Calculated properties

Compound, Symmetry, System, Method, Remark, Result
V5Se4, I4/m, -, DFT-r2SCAN, -, density of states within about 0.2 eV of the Fermi level 0.702 states/eV per atom
Sc2ZrAl5(1 0 0) surface, "I4/mmm, No. 139", 8.2 Å thick layer, r2SCAN+D3(BJ)-ATM+SOC, -, work function 3.85 eV
Y2AsSb(11-20) surface, "P63/mmc, No. 194", 6.2 Å thick layer, DFT-HSE06, -, calculated band gap 0.51 eV
Engel's salt (KMgH9C2O10), -, "neutral point defect O_{i}, 46-site supercell", DFT-HSE06, -, calculated gap between filled and empty levels 3.828 eV; net spin moment of the cell 2 μB; largest spin moment on one atom 1.672 μB
RhCo2Al3, P4/mmm, -, HSEsol, -, calculated band gap 0.00 eV
hR24-WB3(10-10) surface, -, 6.0 Å thick layer, DFT-r2SCAN, -, work function 5.38 eV
TaWS4, "Pmmn, No. 59", "neutral point defect Ta_{W}, 24-site supercell", rVV10, -, density of states within about 0.4 eV of the Fermi level 0.516 states/eV per atom
Ti3MoRh, Cmcm, "(001) surface, 8.8 Å film", DFT-HSE06, -, density of states within about 0.2 eV of the Fermi level 0.622 states/eV per atom
LuNiAl2, "Cmcm, No. 63", -, r2SCAN-L, -, density of states within about 0.2 eV of the Fermi level 0.397 states/eV per atom
LaPdAuSn2(1 0 0) surface, "P4/nmm, No. 129", 9.2 Å thick layer, DFT-r2SCAN, -, mean distance to the nearest neighbour 2.793 Å; distance between the film's outermost nuclei 7.766 Å; shortest distance between two atoms 2.601 Å
Cu2ReCo3Si3, Amm2, -, DFT-PBEsol, doubtful: the cell isn't fully relaxed, volume 11.4 Å³/atom
Nb2Cr3Al, R-3m, "neutral Nb-on-Al antisite, 24-atom cell, from the pure elements", DFT-HSE06, doubtful: it includes the strain energy of another functional's geometry, formation energy 1.73 eV
Al2WO6, P-31m, "(11-20) surface, 7.2 Å film", HLE17, doubtful: the cell's symmetry or starting geometry may have kept it from a lower structure, ionization energy 8.80 eV
8H-CdI2, "P3m1, No. 156", "point defect Se_{I} (site 2 of 8), 1 out of 24", DFT (LDA), -, net spin moment of the cell 1 μB; largest spin moment on one atom 0.688 μB
PtNi3Ge4, "Pm, No. 6", "point defect Cu_{Ni} (site 2 of 3), 8.33% Cu doping", DFT-r2SCAN, -, lattice constant a 5.378 Å; lattice constant b 3.559 Å; lattice constant c 5.944 Å; mean distance from the doped site to its 10 nearest neighbours 2.599 Å; change in volume per atom 0.761 %
trirutile Ta2VO6, -, "point defect Al_{V}, 1 out of 4", r2SCAN+D3(BJ)-ATM, not the ground state; doubtful: it includes the strain energy of another functional's geometry, substitution energy -0.37 eV
BaSr2IrO6, "C2/m, No. 12", -, DFT-HSE06, doubtful: two programs disagree under PBEsol, energy of mixing from Ba3IrO6 and Sr3IrO6 in the C2/m structure 55.80 meV/atom
Mg3YCu8, "Cm, No. 8", "neutral point defect V_{Cu} (site 4 of 4), 36-site supercell", DFT-PBEsol, -, density of states within about 0.4 eV of the Fermi level 0.458 states/eV per atom
Zr3Ge2SiN8, Imm2, "neutral Ge vacancy, 28-atom cell, from the pure elements", TM, doubtful: it includes the strain energy of another functional's geometry, formation energy 3.08 eV
La2TiIr3Si4, P-4m2, "neutral Si vacancy (site 3 of 3), 30-atom cell, from the pure elements", DFT-r2SCAN, -, formation energy 2.64 eV
CaAg2TeSe4, Imma, "(110) surface, 11.3 Å film", DFT-PBEsol, -, work function 4.80 eV
Hf2FeIr2CuGa2, P-4m2, -, PBEsol+DMFT, -, largest lasting moment of a d shell in the paramagnet 0.725 μB; largest instantaneous moment of a d shell 1.815 μB
VW8(1 1 0) surface, "I4/mmm, No. 139", 19.9 Å thick layer, DFT-r2SCAN, -, work function 4.82 eV
SrIr2Zn, "R-3m, No. 166", "neutral point defect V_{Zn}, 32-site supercell", DFT-r2SCAN, -, density of states within about 0.4 eV of the Fermi level 0.731 states/eV per atom